Computed values

We ran r²SCAN + T-matrix and Boltzmann transport on In at the Ga position in alpha-Ga₂O₃ (1 × 10²⁰ neutral defects per cubic centimeter) (remark: this method missed its lab check) and found that its mean phonon-defect scattering rate from the force-constant change alone (1.5 THz) is 0.14 ns⁻¹, its mean phonon-defect scattering rate from the force-constant change alone (2 THz) is 0.47 ns⁻¹, its mean phonon-defect scattering rate from the force-constant change alone (3 THz) is 3.4 ns⁻¹, its mean phonon-defect scattering rate from the force-constant change alone (4 THz) is 18 ns⁻¹, its mean phonon-defect scattering rate from the force-constant change alone (6 THz) is 10 ns⁻¹ and its mean phonon-defect scattering rate from the force-constant change alone (8 THz) is 27 ns⁻¹.
When the reaction CH2CHCH* → CH2CHC* + H* on Rh(111) is calculated with rev-vdW-DF2 (remark: this method missed its lab check), the activation barrier from the adsorbed reactant is 0.32 eV.
When a Cl atom (bonded to 3 Mo of the surface; one of 4 alike) of reacted SnCl4 (split into Sn (on Mo) and 4 × Cl (on Mo)) on clean Mo(110) surface (at a coverage of 0.89/nm²) is calculated with PBEsol ΔSCF on r²SCAN+rVV10 geometries (remark: its lab check passed, but had no case like this; other products may be lower), the core-level Cl 2p3/2 binding energy (from the Fermi level, calibrated to one measured line) is 199.43 eV.
We ran r²SCAN+rVV10 on O₂_Se substitutional complex in monolayer 1T-HfSe₂ without substrate (remark: the same atoms are lower as another defect; an unsure charge correction; such values missed their lab check) and found that its transition level above valence band (+2/0) is -0.53 eV, its transition level below conduction band (+2/0) is 1.48 eV and its transition level relative to the vacuum level (+2/0) is -6.43 eV.
When 4H-SiC (P63mc) with In on 2.78% of the C sites (1.3×10²¹ cm⁻³) (periodic array of neutral dopants, site beside 4 Si (hexagonal), at the undoped r2SCAN lattice, site symmetry 3m, no spin-orbit coupling) is calculated with DFT (r2SCAN) (remark: not checked against measurements; another form is close in energy, and other methods may prefer it), the dopant scattering potential for holes (rms matrix element times cell volume, between states 0.79 Å⁻¹ apart and 0.27 eV from the band edge) is 81 eV Å³.
We ran r²SCAN ΔSCF on r²SCAN+rVV10 geometries on the pristine (110) facet of rutile-type GeO₂ (remark: its lab check passed, but had no case like this) and found that its core-level O 1s binding energy (interior line, about 6 Å deep, from the vacuum level, calibrated to one measured line) is 538.00 eV.
We ran DFT (PBEsol) on Ti substituting for Ru at the coincidence interface of RuAl(110) with Ti-terminated TiN(111) (one solute atom per 1.64 nm², matched at 13:21 surface cells, rotated by 11.3°, TiN strained by 1.7% and -1.2%) (remark: the same calculation in r2SCAN missed its lab check; an idealized interface, with no sites tried inside the TiN; the conductor would break within itself first) and found that its Rice-Wang change in the work of separation per solute atom (negative if embrittling) (solute on the RuAl fracture surface) is -0.91 eV.
We ran optB88-vdW//rev-vdW-DF2 on AlH₂(Me-amd) adsorbed on Al/Ir-terminated IrAl(110) (Me-amd: N,N'-dimethylacetamidinate) (remark: the same calculation in rev-vdW-DF2 missed its lab check on binding energies; a bond is so stretched that an adsorbate may be little more than its pieces) and found that its harmonic free energy of adsorption at 10 Pa (200 °C) is -2.38 eV, its harmonic free energy of adsorption at 10 Pa (300 °C) is -2.11 eV and its harmonic free energy of adsorption at 10 Pa (400 °C) is -1.84 eV.
When the etch step (*O)2SiF2 + COF2(g) → (*O)SiF3 + *OCOF (COF2 breaking the Si-O back bond; once the site has reacted with 1 HF) on α-cristobalite SiO₂(101) slab terminated by 4.9 single Si–OH groups per nm² of surface (cell area 1.63 nm²) is calculated with transition-state theory on rev-vdW-DF2//r²SCAN+rVV10 (remark: r2SCAN+rVV10 missed its lab check on barriers), the log10 of the rate of crossing the barrier in s⁻¹ (from the gas at 1 Torr, per free site, 25 °C) is -25.3, the log10 of the rate of crossing the barrier in s⁻¹ (from the gas at 1 Torr, per free site, 250 °C) is -14.3, the log10 of the rate of crossing the barrier in s⁻¹ (from the gas at 1 Torr, per free site, 600 °C) is -8.3, the log10 of the rate constant of crossing the barrier in s⁻¹ (from the adsorbed state, 25 °C) is -19.4, the log10 of the rate constant of crossing the barrier in s⁻¹ (from the adsorbed state, 250 °C) is -6.3 and the log10 of the rate constant of crossing the barrier in s⁻¹ (from the adsorbed state, 600 °C) is 0.8.
When As on Hf's site in monoclinic HfO2 (P21/c) (net spin 0 μB at charge -3 and 1 μB at charge -4) is calculated with HISS (remark: one charge is never the lowest (negative U); the same atoms are lower as another defect; a lower electronic state was found; it has rearranged away from the named sites; one vibration describes it poorly; the host also self-traps holes; such values missed their lab check), the emission width at 0 K (hole capture at charge -4) is 0.40 eV.
We ran RPBE on Cl at the coincidence boundary between Ir (111) and hexagonal wurtzite AlN (0001̄) terminated by N (solute coverage 1 atom per 0.77 nm², 4:3 coincidence cell, 30° rotation, AlN strained 1% and 1%) (remark: the same calculation in r2SCAN missed its lab check; an idealized interface, with no sites tried inside the AlN) and found that its Rice-Wang change in the work of separation per solute atom (negative if embrittling) (solute on the Ir fracture surface) is -4.22 eV.
We ran scalar-relativistic PBE0 on an isolated V⁰–V⁰ atom pair (head-on impact, CM-frame energies, lowest electronic state obtained) (remark: not checked against measurements) and found that its distance of closest approach (at 1 eV) is 1.465 Å, its distance of closest approach (at 3 eV) is 1.385 Å, its distance of closest approach (at 10 eV) is 1.255 Å, its distance of closest approach (at 30 eV) is 1.091 Å, its distance of closest approach (at 100 eV) is 0.878 Å and its distance of closest approach (at 300 eV) is 0.689 Å.
When a C atom (bonded to 3 H and C; one of 2 alike) of gaseous diethyl ether (Et2O) (molecule in vacuo) is calculated with r²SCAN ΔSCF on r²SCAN+rVV10 geometries, the core-level C 1s binding energy (from the vacuum level, calibrated to one measured line) is 290.62 eV, the core-level C 1s binding-energy shift (relative to C bonded to 4 H in gaseous CH4) is -0.22 eV, the initial-state part of the C 1s shift (relative to C bonded to 4 H in gaseous CH4) is 0.24 eV and the final-state (screening) part of the C 1s shift (relative to C bonded to 4 H in gaseous CH4) is -0.46 eV.
When a Cl atom (in Cl3Ti; bonded to Ti; accepting an H bond from N; Cl-Ti 2.43 Å) of the adsorbed product of the step N-H* + TiCl4 → N-TiCl3* + HCl on TiN(111) slab capped by a complete layer of NH in place of the next N plane (at a coverage of 1.08/nm²) is calculated with r²SCAN on r²SCAN+rVV10 geometries (remark: an idealized termination; the product may have lower forms), the Bader charge of Cl (ground state) is -0.67 e, the Bader charge of Cl (with the core hole, counting its charge) is 0.00 e and the adsorbate's gain of Bader electrons with the core hole (which overstates the charge transfer) is 0.54.
When O on Bi's site in free-standing monolayer BiOCl is calculated with rev-vdW-DF2 (remark: not checked against measurements), the formation energy when neutral (from O2 gas and solid Bi) is 6.32 eV.
When a Ga atom (bonded to 4 O; 2.98 Å from the defect) at an O vacancy holding one H (charge +1; as H on metal; the missing O was bonded to 2 In and 1 Ga; nearest metals Ga at 1.9 Å, In at 2.2 Å, In at 2.4 Å, Ga at 3.0 Å and Ga at 3.4 Å) in indium gallium oxide (amorphous, 1 In per 2 Ga) is calculated with DFT (r2SCAN) (remark: not checked against measurements; a learned potential made the glass; without the cell's charged background, about 0.2 eV higher per unit of positive charge; with the core hole its sign may differ), the initial-state Ga 1s binding-energy shift (relative to its element's mean in the defect-free film) is 0.58 eV and the initial-state Ga 1s binding-energy shift (relative to the same atom without the defect) is 0.32 eV.
When the gas-phase reaction Al(CH3CH(CH2)CH3)2(MeCp) → Al(CH3CH(CH2)CH3)(MeCp)(CH3) + CH3CHCH2 is calculated with ωB97M(2)//PBE0-D3(BJ) (remark: not checked against measurements), the reaction enthalpy at 298 K is 84.0 kJ/mol.
We ran spin-polarized r²SCAN+rVV10 on geometries relaxed without spin on a shorted ferroelectric capacitor of (001)-oriented ZrO₂ (space group Pca2_1) with LaO-terminated LaNiO₃(001) electrodes (8 cation planes thick, cubic perovskite LaNiO3 strained to fit the film, abrupt single-domain model, polarization counted from cubic fluorite) (remark: the same calculation in r2SCAN+rVV10 missed its lab check; the electrode is strained by up to 5.7%; an electrode reconstructed; includes any change in the interface's bonding) and found that its change in the electron barrier on polarization switching (pointing away from the electrode minus toward it) is 0.34 eV.
When gaseous Ru(CO)(PMe3)⁻ (anion of: carbonyl(trimethylphosphine)ruthenium) is calculated with ωB97M-V//ωB97X-D3(BJ), the ground-state spin multiplicity is 2.
When the reaction HfI4 → HfI3* + I* at a full inhibitor layer of 3-hexyne (bound by hexyne → C6H9* + ½ H2; 2.7 per nm²) on clean Cu(111) surface (lateral cell area 1.48 nm², under 10 Pa of gas) is calculated with transition-state theory on rev-vdW-DF2//r²SCAN+rVV10 (remark: not checked against measurements; the inhibitors move aside, over an unknown barrier; the product can fall back, so it assumes a further step that takes 1 s; with estimated vibrations), the log10 of the net rate per site in s⁻¹, ignoring competing reactions (150 °C) is -4.0, the log10 of the net rate per site in s⁻¹, ignoring competing reactions (250 °C) is -5.8 and the log10 of the net rate per site in s⁻¹, ignoring competing reactions (350 °C) is -7.0.
We ran r²SCAN+rVV10 on the reaction GaCl2* → GaCl* + Cl* (decomposition of an adsorbed fragment; the group's Cl moves to a surface Si atom that is three or more bonds from its site, and its Ga atom bonds to a surface Si atom that is two bonds from its site) at the two atoms of one dimer (Si-GaCl2 and Si-Cl) on otherwise clean silicon (001)-(2×1) surface (2.36 nm² supercell) (remark: this method missed its lab check on barriers; a lower path may exist; a state with two lone dangling bonds may have a lower, spin-polarized form; the reference surface isn't in its lowest form) and found that its activation barrier (from an intermediate) is 0.05 eV and its reverse barrier is 0.85 eV.
When Ni at the Mo position in 2H-MoS₂ (P6₃/mmc) is calculated with DD-RSH-CAM (remark: a charge may not be stable; less sure for a partly filled d or f shell; a lower state may be missing; this method missed its lab check), the transition level above valence band (0/-1) is 0.37 eV, the transition level below conduction band (0/-1) is 1.10 eV, the transition level above valence band (-1/-2) is 1.09 eV, the transition level below conduction band (-1/-2) is 0.37 eV, the transition level above valence band (-2/-4) is 1.22 eV and the transition level below conduction band (-2/-4) is 0.24 eV.
When tetragonal GaCaN (P4/nmm) (at the r2SCAN equilibrium geometry) is calculated with LAK + Boltzmann transport with a constant relaxation time (remark: the same calculation in r2SCAN missed its lab check on Hall coefficients for a constant mean free path; so anisotropic that a polycrystal's value can lie far from the mean), the ordinary weak-field Hall coefficient at 295 K (negative if electron-like) (field along a) is -10.2 ×10⁻¹⁰ m³/C, the ordinary weak-field Hall coefficient at 295 K (negative if electron-like) (field along c) is -0.676 ×10⁻¹⁰ m³/C and the ordinary weak-field Hall coefficient at 295 K (negative if electron-like) (averaged over directions) is -7.03 ×10⁻¹⁰ m³/C.
We ran binary-encounter-Bethe (BEB) theory on Hartree-Fock orbitals with an ωB97M-V threshold on gaseous SiMe(NH2) (name: amido(methyl)silicon) (remark: not checked against measurements) and found that its peak total electron-impact ionization cross section is 9.17 Å² and its electron energy at the peak of the ionization cross section is 66 eV.
We ran r²SCAN on r²SCAN+rVV10 geometries on a free-standing (011) slab of polar orthorhombic (Pca21) Hf₀.₅Zr₀.₅O₂ with 8 cation layers (Ps along c, interleaved Hf and Zr atomic layers, double-sided HCl adsorption, 1 per side per 37 Å² cell) (remark: not checked against measurements; it may have no barrier to the lower form; sensitive to the arrangement of H; only metastable) and found that its vacuum level at the polarization's positive face minus that at its negative face is -2.61 eV.
We ran scalar-relativistic LDA on an isolated pair of neutral Br and Ta atoms (lowest electronic state found, classical scattering by the repulsive part of the potential, by centre-of-mass energy) (remark: not checked against measurements) and found that its momentum-transfer cross section (at 100 eV) is 4.84 Å², its momentum-transfer cross section (at 300 eV) is 3.10 Å², its momentum-transfer cross section (at 1000 eV) is 1.74 Å² and its momentum-transfer cross section (at 3000 eV) is 0.973 Å².
When an O atom (bonded to 2 In and 2 Zn at 2.01 to 2.22 Å) in amorphous InGaZnO_x (In/Ga/Zn molar ratio 5/1/6) (no defects, quench #2) is calculated with r²SCAN with semicore states (remark: such values missed their lab check; a learned potential made the glass), the quadrupole coupling C_Q of ¹⁷O is -2.20 MHz.
When a Zn atom (neighbours O at 1.88, 1.93 and 2.00 Å; nearest metal In at 3.00 Å; 2.36 Å from the defect) at an O vacancy (charge +2; the missing O was bonded to 2 In and 2 Zn; nearest metals In at 2.2 Å, In at 2.3 Å, Zn at 2.4 Å, Zn at 2.8 Å and Zn at 3.0 Å) in amorphous InGaZnO_x (In/Ga/Zn molar ratio 3/1/1) is calculated with LAK ΔSCF on r²SCAN geometries (remark: not checked against measurements; a learned potential made the glass; without the cell's charged background, about 0.2 eV higher per unit of positive charge), the core-level Zn 2p binding-energy shift (relative to its element's mean in the defect-free film) is 0.57 eV.
We ran DFT (r2SCAN) on a Ga atom (bonded to 4 O; 3.22 Å from the defect) at an O vacancy (charge 0; the missing O was bonded to 2 Ga and 1 Zn; nearest metals Ga at 1.5 Å, Ga at 1.8 Å, Ga at 3.2 Å, Zn at 3.3 Å and Zn at 3.4 Å) in amorphous InGaZnO_x (In/Ga/Zn molar ratio 1/1/2) (remark: not checked against measurements; a learned potential made the glass; includes a lasting rearrangement of the glass; with the core hole its sign may differ) and found that its initial-state Ga 1s binding-energy shift (relative to its element's mean in the defect-free film) is -0.38 eV and its initial-state Ga 1s binding-energy shift (relative to the same atom without the defect) is 0.11 eV.
When gaseous SnOI⁺ (singlet, rearranged, cation of: iodooxotin) is calculated with ωB97X-D3(BJ), the Hirshfeld charge on the Sn atom is 0.91 e, the Hirshfeld charge on the O atom is -0.30 e and the Hirshfeld charge on the I atom is 0.39 e.
We ran r²SCAN+rVV10 on a 5-atom Mo cluster on the bare NiAl(110) surface (most stable horizontal arrangement) and found that its shortest Mo-Mo distance within the cluster is 2.16 Å, its shortest distance to a surface Ni atom is 2.44 Å, its net Hirshfeld spin moment on the cluster is 0.7 μB and its adhesion energy against the free cluster frozen in this shape (positive if bound) is 11.96 eV.
When the reaction [C2H3O2]* + TiCl4 → Cl* + [C2H3O2]TiCl3* at a full inhibitor layer of acetic acid (bound by AcOH → C2H3O2* + ½ H2; 7.6 per nm²), less one molecule per cell, on clean Ru(0001) surface (lateral cell area 1.57 nm², under 10 Pa of gas) is calculated with transition-state theory on r²SCAN+rVV10 (remark: not checked against measurements; from a constrained structure, not a true saddle; the product can fall back, so it assumes a further step that takes 1 s; with estimated vibrations), the log10 of the net rate per site in s⁻¹, ignoring competing reactions (150 °C) is 4.0, the log10 of the net rate per site in s⁻¹, ignoring competing reactions (250 °C) is 2.7 and the log10 of the net rate per site in s⁻¹, ignoring competing reactions (350 °C) is 0.3.